Computed values

Mo(CO)6 on aminated m-HfO2(001) (3.8 bridging NH2 and 3.8 bridging OH per nm²), molecularly adsorbed at 0.95 per nm²; r²SCAN+rVV10 (remark: the surface is metastable, as it has a lower form); surface deformation energy: 0.02 eV; adsorbate deformation energy: 0.01 eV; interaction energy of adsorbate and substrate frozen in their adsorbed geometries: -0.67 eV; change in nonlocal dispersion energy on adsorption: -0.46 eV
adsorbed GeH4 on clean GaAs(110), molecularly adsorbed at 0.74 per nm²; r²SCAN+rVV10; surface deformation energy: 0.02 eV; adsorbate deformation energy: 0.03 eV; interaction energy of adsorbate and substrate frozen in their adsorbed geometries: -0.42 eV; change in nonlocal dispersion energy on adsorption: -0.17 eV; adsorption ΔZPE: 0.02 eV; highest normal-mode wavenumber of the adsorbate in the harmonic approximation: 2193 cm⁻¹
NH2 adsorbed on fluorinated α-Al2O3(1-102) with 8.2 terminal F and 8.2 bridging F per nm², molecularly adsorbed at 0.82 per nm²; r²SCAN+rVV10 (remark: the surface is metastable, as it has a lower form; a bond of the surface opens); surface deformation energy: 0.88 eV; adsorbate deformation energy: 0.04 eV; interaction energy of adsorbate and substrate frozen in their adsorbed geometries: -3.00 eV; change in nonlocal dispersion energy on adsorption: -0.10 eV; adsorption ΔZPE: 0.17 eV; highest normal-mode wavenumber of the adsorbate in the harmonic approximation: 3542 cm⁻¹